Computed values

Task: estimate the r2SCAN result for Cr₂GaW (space group P4/mmm).
Answer: interband ε2 (3 eV) 22 and interband ε2 (5 eV) 15

Q: What does r2SCAN give for CaPt2SnSb (space group P21/m)?
A: The interband ε2 (3 eV) is 7.6 and the interband ε2 (5 eV) is 7.0.

Task: estimate the r2SCAN+rVV10 result for Sn₅Te₆ (space group R-3m).
Answer: interband ε2 (3 eV) 22 and interband ε2 (5 eV) 4.0

Task: estimate the r2SCAN result for LaScNi4 (space group F-43m).
Answer: interband ε2 (3 eV) 16 and interband ε2 (5 eV) 6.9

Q: What does r2SCAN give for NiYZn₂ (space group Cmcm)?
A: The interband ε2 (3 eV) is 15 and the interband ε2 (5 eV) is 5.8.

Q: What does r2SCAN give for Ga₂Pd₄ScY (space group P-6m2)?
A: The interband ε2 (0.5 eV) is 86, the interband ε2 (0.75 eV) is 31, the interband ε2 (1 eV) is 21, the interband ε2 (1.25 eV) is 14, the interband ε2 (1.5 eV) is 11 and the interband ε2 (2 eV) is 8.6.

Q: What does r2SCAN give for CuRh₆Sc₅ (space group Immm)?
A: The interband ε2 (3 eV) is 11 and the interband ε2 (5 eV) is 15.

Q: What does r2SCAN give for Zr8Bi (space group I4/mmm)?
A: The interband ε2 (3 eV) is 16 and the interband ε2 (5 eV) is 8.0.

Q: What does r2SCAN give for Ba2PdAu7 (space group P-4m2)?
A: The interband ε2 (3 eV) is 9.2 and the interband ε2 (5 eV) is 6.0.

Q: What does r2SCAN give for Al₂Ir₃Mn (space group P4/mmm)?
A: The interband ε2 (3 eV) is 14 and the interband ε2 (5 eV) is 9.4.

Q: What does r2SCAN give for Y₃Zn₈ (space group Immm)?
A: The interband ε2 (0.5 eV) is 76, the interband ε2 (0.75 eV) is 33, the interband ε2 (1 eV) is 24, the interband ε2 (1.25 eV) is 22, the interband ε2 (1.5 eV) is 14 and the interband ε2 (2 eV) is 7.6.

Task: estimate the r2SCAN result for Ca₃Ge₂PdSn₃ (space group P-62m).
Answer: interband ε2 (0.5 eV) 49, interband ε2 (0.75 eV) 24, interband ε2 (1 eV) 21, interband ε2 (1.25 eV) 27, interband ε2 (1.5 eV) 28 and interband ε2 (2 eV) 21

Q: What does r2SCAN give for Ag₁₅In₄Zn (space group P4/mmm)?
A: The interband ε2 (3 eV) is 5.5 and the interband ε2 (5 eV) is 3.5.

Q: What does r2SCAN give for Mg4PdZn2 (space group R-3m)?
A: The interband ε2 (3 eV) is 8.0 and the interband ε2 (5 eV) is 3.1.

Task: estimate the r2SCAN result for HfRu₃Sc₂ (space group P-3m1).
Answer: interband ε2 (3 eV) 14 and interband ε2 (5 eV) 14

Q: What does r2SCAN+rVV10 give for CuLuRbSe₃ (space group Cmcm)?
A: The interband ε2 (0.5 eV) is 17, the interband ε2 (0.75 eV) is 6.2, the interband ε2 (1 eV) is 2.9, the interband ε2 (1.25 eV) is 1.4, the interband ε2 (1.5 eV) is 1.3 and the interband ε2 (2 eV) is 1.4.

Q: What does r2SCAN give for Dy₄Ge₆Ir₇ (space group Im-3m)?
A: The interband ε2 (3 eV) is 18 and the interband ε2 (5 eV) is 11.

Q: What does r2SCAN give for Ga₂GeSc (space group P4/mmm)?
A: The interband ε2 (0.5 eV) is 84, the interband ε2 (0.75 eV) is 81, the interband ε2 (1 eV) is 56, the interband ε2 (1.25 eV) is 35, the interband ε2 (1.5 eV) is 28 and the interband ε2 (2 eV) is 27.

Q: What does r2SCAN give for AuB₅Pt₈ (space group C2/m)?
A: The interband ε2 (0.5 eV) is 80, the interband ε2 (0.75 eV) is 40, the interband ε2 (1 eV) is 27, the interband ε2 (1.25 eV) is 27, the interband ε2 (1.5 eV) is 26 and the interband ε2 (2 eV) is 19.

Q: What does r2SCAN give for NiRh₂Si₂Y (space group Imma)?
A: The interband ε2 (0.5 eV) is 38, the interband ε2 (0.75 eV) is 32, the interband ε2 (1 eV) is 26, the interband ε2 (1.25 eV) is 25, the interband ε2 (1.5 eV) is 24 and the interband ε2 (2 eV) is 19.

Task: estimate the r2SCAN result for Al₂InNi₉ (space group P4/mmm).
Answer: interband ε2 (0.5 eV) 35, interband ε2 (0.75 eV) 56, interband ε2 (1 eV) 59, interband ε2 (1.25 eV) 51, interband ε2 (1.5 eV) 40 and interband ε2 (2 eV) 22

Task: estimate the r2SCAN+U result for CaNi7O12 (space group Im-3).
Answer: interband ε2 (3 eV) 7.9 and interband ε2 (5 eV) 6.0

Q: What does r2SCAN give for MgNiSn (space group Pnma)?
A: The interband ε2 (0.5 eV) is 68, the interband ε2 (0.75 eV) is 43, the interband ε2 (1 eV) is 29, the interband ε2 (1.25 eV) is 25, the interband ε2 (1.5 eV) is 15 and the interband ε2 (2 eV) is 10.

Task: estimate the r2SCAN result for NbPd15Sn4 (space group P4/mmm).
Answer: interband ε2 (0.5 eV) 48, interband ε2 (0.75 eV) 46, interband ε2 (1 eV) 52, interband ε2 (1.25 eV) 52, interband ε2 (1.5 eV) 50 and interband ε2 (2 eV) 34

Q: What does r2SCAN give for Nb₈W (space group I4/mmm)?
A: The interband ε2 (0.5 eV) is 59, the interband ε2 (0.75 eV) is 18, the interband ε2 (1 eV) is 12, the interband ε2 (1.25 eV) is 13, the interband ε2 (1.5 eV) is 16 and the interband ε2 (2 eV) is 21.

Task: estimate the r2SCAN result for MgCo2Al3 (space group P4/mmm).
Answer: interband ε2 (3 eV) 13 and interband ε2 (5 eV) 8.1

Task: estimate the r2SCAN result for Hf7Bi (space group I4/mmm).
Answer: interband ε2 (0.5 eV) 63, interband ε2 (0.75 eV) 54, interband ε2 (1 eV) 44, interband ε2 (1.25 eV) 37, interband ε2 (1.5 eV) 28 and interband ε2 (2 eV) 18

Task: estimate the r2SCAN result for CuIn₃Zr₂ (space group Cm).
Answer: interband ε2 (3 eV) 18 and interband ε2 (5 eV) 14

Task: estimate the r2SCAN result for In₆Pd₅ (space group Immm).
Answer: interband ε2 (0.5 eV) 167, interband ε2 (0.75 eV) 53, interband ε2 (1 eV) 24, interband ε2 (1.25 eV) 13, interband ε2 (1.5 eV) 8.9 and interband ε2 (2 eV) 9.8

Task: estimate the r2SCAN result for Ca₅Ga₆Y (space group Immm).
Answer: interband ε2 (0.5 eV) 66, interband ε2 (0.75 eV) 30, interband ε2 (1 eV) 18, interband ε2 (1.25 eV) 16, interband ε2 (1.5 eV) 19 and interband ε2 (2 eV) 18

Task: estimate the r2SCAN result for Pt₃Sn₄ (space group C2/m).
Answer: interband ε2 (0.5 eV) 35, interband ε2 (0.75 eV) 42, interband ε2 (1 eV) 34, interband ε2 (1.25 eV) 28, interband ε2 (1.5 eV) 25 and interband ε2 (2 eV) 24

Q: What does r2SCAN give for LaMg₄Pt (space group Pmma)?
A: The interband ε2 (0.5 eV) is 67, the interband ε2 (0.75 eV) is 48, the interband ε2 (1 eV) is 35, the interband ε2 (1.25 eV) is 32, the interband ε2 (1.5 eV) is 27 and the interband ε2 (2 eV) is 15.